NpRh2Ge2 (neptunium rhodium germanide) [No. 139], (110) in-plane biaxial strain of +1.5% by PBEsol -> relative change in the (110) interplanar spacing -0.812 %
intermetallic Au2NiSn [No. 129] by PET-OMat-S (machine-learned potential) -> average volume per atom 17.2 Å³ per atom
SbSc3S4Te2 [No. 8] by r2SCAN -> formation enthalpy -1.31 eV per atom
Sr2HfSnO6 (strontium hafnium tin oxide) [No. 12] by PBEsol (remark: doubtful) -> hole effective mass (harmonic mean over directions) 2.051 m_e
intermetallic MgZrRhIn [No. 216] by optB86b-vdW -> hole effective mass (harmonic mean over directions) 0.777 m_e, G_VRH 45.15 GPa, Hill Young's modulus E_H 120.5 GPa, single-crystal elastic constant C11 145.7 GPa, single-crystal elastic constant C12 109.7 GPa
Zr4ZnCdO (zirconium zinc cadmium oxide) [No. 2] by SOGGA -> mean density of states in a window of roughly ±0.4 eV centred on E_F 0.814 states/eV per atom
Rb5CuAs2 (rubidium copper arsenide) [No. 166] by HSE06 -> average volume per atom 35.3 Å³ per atom
RuO4 (ruthenium oxide) [No. 15] by rev-vdW-DF2 -> electron effective mass m* 2.45 m_e
L12-ordered NiPt3 by PET-OMat-S (machine-learned potential) -> polycrystalline longitudinal elastic wave velocity v_l 4.191 km/s, v_t (polycrystal) 2.015 km/s, elastic Debye temperature θ_D 276.4 K
Ti2FeIr2CuGa2 [No. 115], (001) in-plane biaxial strain of -1.5% by vdW-DF-cx -> mean density of states in a window of roughly ±0.2 eV centred on E_F 0.523 states/eV per atom, spin polarisation near the Fermi level 18.52 %, largest atomic spin magnetic moment 0.375 Bohr magnetons
intermetallic Ni2AuCuIn2 [No. 156] by vdW-DF2 -> mean density of states in a window of roughly ±0.2 eV centred on E_F 0.461 states/eV per atom
intermetallic Sc3CuPd [No. 10] by vdW-DF3-opt2 -> mean density of states in a window of roughly ±0.2 eV centred on E_F 1.028 states/eV per atom